[GGA-PBEsol] TlCu7O4 in P2/m: ΔE_f = -0.42 eV atom⁻¹
[PET-OMat-S (machine-learned potential)] MoNbCo6 in P4/mmm, #123: C44 = 151.2 GPa, Poisson's ratio (Hill) = 0.270, polycrystalline longitudinal elastic wave velocity v_l = 6.232 km s⁻¹, v_t (polycrystal) = 3.498 km s⁻¹, Debye temperature Θ_D from the average sound velocity = 509.2 K
[GGA-PBE] GeSi2N4 in Pm, #6, at 20 GPa: lowest q = 0 optical phonon frequency ν_opt (minus sign if imaginary) = 110.7 cm⁻¹, direction-averaged optical dielectric constant = 4.427
[PET-OMat-S (machine-learned potential)] CoAgCu in Imm2: G_VRH = 37.69 GPa, E_Hill = 102.7 GPa, Poisson's ratio (Hill) = 0.362, polycrystalline longitudinal elastic wave velocity v_l = 4.317 km s⁻¹, v_t (polycrystal) = 2.008 km s⁻¹, Debye temperature Θ_D from the average sound velocity = 281.8 K
[GGA-PBEsol] HfTiC in R3m, #160, (10-10) biaxial strain, ε = +1%: strain perpendicular to the (10-10) plane = -0.522 %
[AM05] Mn2SeTe in P-6m2, #187 (remark: doubtful): electronic density of states near the Fermi level (within about 0.2 eV) = 0.232 states/eV per atom
[GGA-PBE] ScHf2Nb in Pmm2, #25, (001) biaxial strain, ε = +1.5%: electronic density of states near the Fermi level (within about 0.2 eV) = 0.959 states/eV per atom, mean Fermi velocity ⟨v_F⟩ = 2.822 10⁵ m/s, strain energy = 4.937 meV per atom, mean in-plane normal stress in the tension-positive convention = 2.610 GPa
[GGA-PBEsol] ferroelectric orthorhombic HfO2: hole conductivity effective mass (directional harmonic mean) = 1.892 mₑ
[r2SCAN meta-GGA] hexagonal YGaO3 in P63cm, #185: volume per atom = 12.3 A^3/atom
[GGA-PBEsol] Li2BiNbO6 in Fm-3m, #225, at the lattice parameters of Li2TaNbO6 (remark: doubtful: two programs disagree under PBEsol): theoretical VBM–CBM gap = 1.69 eV
[GGA-PBE] WMo in Cmmm, #65, (001) biaxial strain, ε = -3.6%: lowest q = 0 optical phonon frequency ν_opt (minus sign if imaginary) = 139.3 cm⁻¹
[CHGNet 0.3.0 (machine-learned potential)] high tridymite (SiO2), (0001) biaxial strain, ε = +1%: strain energy = 2.625 meV per atom, mean in-plane normal stress in the tension-positive convention = 2.427 GPa
[GGA-PBEsol] Sn4Se5S3 in Cm, #8, (010) biaxial strain, ε = -1%: strain energy = 1.321 meV per atom, mean in-plane normal stress in the tension-positive convention = -0.814 GPa
[PBE+D3(BJ)] HfSn3Se8 in P-4m2, #115, at 2 GPa: theoretical VBM–CBM gap = 0.00 eV
[GGA-PBE] Sc2InN3 in I4/mmm, #139, (001) biaxial strain, ε = -1%: unit-cell parameter a = 3.203 angstrom, lattice constant c = 13.95 angstrom, density ρ = 5.726 g/cm3, mean NN distance = 2.238 angstrom, d_min(In–first shell) = 2.265 angstrom, d_max from In to its first coordination shell = 2.398 angstrom
[GGA-PBEsol] HfNbC2 in P4/mmm, #123, (001) biaxial strain, ε = +1.5%: lowest q = 0 optical phonon frequency ν_opt (minus sign if imaginary) = 185.6 cm⁻¹